DFT results

ScHf2N3 (10-10) in P-3m1, trigonal, film thickness 11.0 Å by DFT (PBEsol) → density of states within about 0.2 eV of the Fermi level 0.296 states/eV per atom